Simulation summary

TiSiC2 (space group R3m), point defect V_{Ti}[0], 28 atoms per supercell by HSEsol => theoretical widest gap near the Fermi level 0.512 eV, theoretical gap between filled and empty levels 0.000 eV, net spin moment of the cell 2 μB, largest spin moment on one atom 0.385 μB
KAlF4 (space group I-4m2) by HSE06@PBE => theoretical widest gap near the Fermi level 8.636 eV, theoretical gap between filled and empty levels 8.636 eV
Sc2Ge2S5 (space group P-3m1), Br substituting for S (next to 3 Ge and 3 Sc), 1 in 20 by DFT (LDA) => theoretical widest gap near the Fermi level 0.775 eV, theoretical gap between filled and empty levels 0.000 eV
GeSi2N4 (space group Pm), point defect Sb_{Si} (site 3 of 4), doped with 12.5% antimony by DFT-HSE06 => theoretical widest gap near the Fermi level 2.653 eV, theoretical gap between filled and empty levels 0.000 eV
ordered Mg0.5Cd0.5Se0.25Te0.75 (space group C2), point defect Sb_{Te} (site 1 of 2), doped with 5.56% antimony by DFT-PBEsol => theoretical widest gap near the Fermi level 0.961 eV, theoretical gap between filled and empty levels 0.099 eV
ordered In0.5Ga0.5P0.5As0.5 (space group I212121) by MS2 => theoretical widest gap near the Fermi level 0.948 eV, theoretical gap between filled and empty levels 0.948 eV
ordered Mg0.5Zn0.5O (space group P3m1) by DFT-HSE06 => theoretical widest gap near the Fermi level 3.508 eV, theoretical gap between filled and empty levels 3.508 eV; vs measured: Mg0.5Zn0.5O (alloy): band gap 4.5 eV (film)
ordered Ge0.25Si0.75O2 (space group C2/m) by SCAN => theoretical widest gap near the Fermi level 4.599 eV, theoretical gap between filled and empty levels 4.599 eV